Task: estimate the HSE06-D3(BJ)//r2SCAN+rVV10 result for the reaction [C6H5N]H* + MoO2Cl2 → [C6H5N]MoO2Cl* + HCl at a full inhibitor layer of aniline (bound by aniline → C6H6N* + H*; 1.4 per nm²), less one molecule per cell, on dried a-SiO2 substrate with strained Si exposed at the surface and free OH at 1.4 groups/nm² (1.45 nm² periodic slab model) (remark: not checked against measurements; its electronic state is in doubt; one patch of a glass that a learned potential made; the slab has a lower form).
Answer: activation barrier (from the adsorbed state) 1.27 eV

Task: estimate the RPBE//r2SCAN+rVV10 result for the etch step Cl2(g) → Cl (held as an anion, near the surface but with no covalent bond to it) + Cl (on the site's own Si and its neighbour Si), with the surface's Si-Si (the named bond) parted (the first reaction of Cl2 near the Si-Si dimer bond of (*Ge)(*Si)(*SiCl)SiCl; Ge in place of one of the site's Si neighbours) on mono-Cl-terminated Si(100)-(2×1) (one Cl bonded to each dimer atom) (in-plane supercell area: 1.18 nm2) (remark: r2SCAN+rVV10 missed its lab check on barriers; another bond may react more easily).
Answer: activation barrier (from the adsorbed state) 1.16 eV, transition-state energy (relative to the separated reactants) 1.27 eV, reverse barrier 0.46 eV and overall barrier (largest rise from any state to a later one) 1.27 eV